{"formula": "In3Se2", "sg": "R-3m", "xc": "r2SCAN+rVV10", "cell volume per atom [Å³/atom]": 26.4}
{"formula": "trigonal K2Pt2Zn3C6", "sg": "P-3m1, #164", "xc": "r2SCAN+rVV10", "cell volume per atom [Å³/atom]": 16.7}